First-principles data

interstitial H in a heterostructure of monoclinic HfO$_{2}$(010) between TiN(001) electrodes, embedded 3.1 Å in the electrode at interface 1, 9.4×10¹³ cm⁻²
functional: LAK
remark: one site in one model
Bader charge of the H atom: -0.41 e